Ta8Nb3 in C2/m, (001) surface, 10.9 Å film by HSE06 hybrid DFT => work function Φ 3.72 eV
NbW2TiO8, slab cut parallel to the (010) plane, film thickness ~10 Å, plane indexed on the ordered lattice by HSE06 hybrid DFT => work function Φ 4.86 eV
RhCu2Se4 in P2/m, (001)-oriented surface, 17.1 Å thick film by HSE06 hybrid DFT (remark: doubtful: it includes the strain energy of another functional's geometry) => surface energy σ 0.41 J m-2
GaTi2C MAX phase in P63/mmc, oxygen at the carbon position (OC), 1 out of 8 by r2SCAN+D3(BJ) => ΔE_sub -3.64 eV
Ni2Cu in I41/amd, (001) surface, 10.5 Å film by r2SCAN meta-GGA => magnetization M 0.40 Bohr magnetons per atom
cobalt aluminide (CoAl) in P3m1, (11-20)-oriented surface, 4.0 Å thick film by HSE06 hybrid DFT => work function Φ 4.24 eV
copper(II) tantalate (CuTa2O6) in P-1 by MACE-MPA-0 (machine-learned potential) (remark: not the ground state) => cell volume per atom 12.9 Å3/atom
Rh4MgCa2As3 in P-4m2, bismuth at the arsenic position (BiAs) (4-fold site), 1 out of 12 by r2SCAN meta-GGA => density of states within about 0.4 eV of the Fermi energy 0.440 states/eV per atom
Al3PtMg3Ge2 in P-62m by DFT (PBEsol) (remark: doubtful) => density of states within about 0.4 eV of the Fermi energy 0.231 states/eV per atom
Cu8Ge in I4/mmm, (110) surface, 10.7 Å film by DFT-LDA => work function Φ 4.88 eV
BaLiBO3 in P21/c, lead at the lithium position (PbLi), 1 out of 4 by HSE06 hybrid DFT => lattice parameter a 7.619 angstrom, lattice constant b 7.086 angstrom, lattice parameter c 8.227 angstrom, ΔV/V (per-atom volumes) 16.00 %
magnesium orthovanadate (Mg3V2O8) in Cmce, chromium at the magnesium position (Cr_Mg) (site 1 of 2), 1 out of 6 by r2SCAN+rVV10 (remark: doubtful: differences from other cells or methods may come from unequal k-meshes, smearings or other settings) => highest spin magnetic moment among all atomic sites 2.761 μ_B
Sn3Nb4 in I4/mmm by DFT (PBEsol) => cell volume per atom 19.2 Å3/atom
beryllia (BeO) in P63/m, (0001)-oriented surface, 6.9 Å thick film by DFT (PBEsol) => surface energy σ 1.30 J m-2
In2Pt3 in P63/mmc, lead at the indium position (PbIn) (site 2 of 3), 1 out of 16 by DFT (PBEsol) => density of states within about 0.4 eV of the Fermi energy 0.231 states/eV per atom
AlGa4CuO8 in F-43m, neutral aluminum antisite on the gallium site (AlGa), 28-atom cell, chemical potentials of the pure elements by DFT-LDA (remark: doubtful: it includes the strain energy of another functional's geometry) => E_form -2.98 eV
orthorhombic La2CoO4 in Cmce, P substituting for O (6-fold site), 1 in 16 by r2SCAN meta-GGA (remark: doubtful: two programs disagree under PBEsol) => ΔE_sub 5.83 eV
Ga2Se5 in I4/m, Zn substituting for Ga, 1 in 8 by HSE06 hybrid DFT (remark: doubtful: it includes the strain energy of another functional's geometry) => ΔE_sub 1.33 eV
YMn4Al8 in I4/mmm, neutral Y-on-Al antisite (12-fold site), 26-atom cell by r2SCAN meta-GGA => mean outward displacement of first-shell atoms from the defect site 0.101 angstrom, maximum host-atom displacement 0.194 angstrom
Au4Sr2Ge3As in P-4m2, neutral germanium vacancy (VGe) (4-fold site), 30 atoms/cell by HSE06 hybrid DFT => density of states within about 0.4 eV of the Fermi energy 0.331 states/eV per atom
ruthenium metal (Ru), substitutional copper dopant (CuRu), 4.17% Cu doping, +1.6% biaxial strain in the (0001) plane by DFT (PBEsol) => lattice parameter a 2.732 angstrom, lattice parameter c 4.199 angstrom, average of the 12 shortest interatomic distances from the doping site 2.685 angstrom, ΔV/V (per-atom volumes) -0.242 %
ScTaGa in P4/nmm, Sn substituting for Ga, 1 in 8 by MS1 (remark: doubtful: it includes the strain energy of another functional's geometry) => ΔE_sub 0.04 eV
Lu2CAt2 in P-3m1 by HSE06+D3 => lattice parameter a 3.820 angstrom, lattice parameter c 10.75 angstrom, mass per unit volume 9.557 g/cm^3, mean NN distance 2.774 angstrom, average interlayer distance d 10.75 angstrom
TaSi2C3 in Cmc21, (110)-oriented surface, 14.8 Å thick film by DFT (PBEsol) => density of states within about 0.2 eV of the Fermi energy 0.327 states/eV per atom